| formula | symmetry | theory | result |
|---|---|---|---|
| Na₂SrVCl₆ | R3, #146 | r2SCAN+U+rVV10 | 300 K effective density of valence-band states N_V 1.8e+21 cm^-3; energy offset ΔE to the next same-spin valence band 0.00 eV; energy separation between the spin-up and spin-down valence-band maxima 2.33 eV |
| ScPt2Ga | I4/mmm | r2SCAN | imaginary dielectric function ε_2 (interband only) at 0.5 eV 46; imaginary dielectric function ε_2 (interband only) at 0.75 eV 46; imaginary dielectric function ε_2 (interband only) at 1 eV 61; imaginary dielectric function ε_2 (interband only) at 1.25 eV 52; imaginary dielectric function ε_2 (interband only) at 1.5 eV 37; imaginary dielectric function ε_2 (interband only) at 2 eV 20 |
| TiTaRhIr | I-4m2 | r2SCAN | ⟨q_Bader⟩(Ti) 1.45 e; ⟨q_Bader⟩(Ta) 1.28 e; ⟨q_Bader⟩(Rh) -1.04 e; ⟨q_Bader⟩(Ir) -1.69 e |
| Cu₅Te₂S₂ | C2/m, #12 | r2SCAN | number of electrons in occupied 3p states per S atom 5.0; centre of gravity of the occupied S 3p states with respect to the Fermi energy -4.33 eV |
| NdAuSb₂ | P4/nmm, #129 | r2SCAN+rVV10 | modulus of elasticity in shear 32.6 GPa; elastic modulus 86.0 GPa; Poisson coefficient 0.32; density 9.69 g/cm^3; bulk modulus B 77.9 GPa; universal anisotropy factor A_U 0.26 |
| Ta14NbAl | Cmmm | r2SCAN | imaginary dielectric function ε_2 (interband only) at 0.5 eV 131; imaginary dielectric function ε_2 (interband only) at 0.75 eV 60; imaginary dielectric function ε_2 (interband only) at 1 eV 37; imaginary dielectric function ε_2 (interband only) at 1.25 eV 28; imaginary dielectric function ε_2 (interband only) at 1.5 eV 23; imaginary dielectric function ε_2 (interband only) at 2 eV 14 |
| Ca₂Pt₂In₃Ga | Cm, #8 | r2SCAN | imaginary dielectric function ε_2 (interband only) at 0.5 eV 43; imaginary dielectric function ε_2 (interband only) at 0.75 eV 23; imaginary dielectric function ε_2 (interband only) at 1 eV 26; imaginary dielectric function ε_2 (interband only) at 1.25 eV 22; imaginary dielectric function ε_2 (interband only) at 1.5 eV 20; imaginary dielectric function ε_2 (interband only) at 2 eV 15 |
| LiPaBr₆ | C2/m, #12 | r2SCAN+rVV10 shifted to the HSE06 gap | n (E ∥ b, λ = 589 nm) 2.02; principal refractive index at 589 nm (axis inclined 55° to c) 2.06; refractive index for 589 nm light polarised at an angle of 35° to the a-axis 2.08 |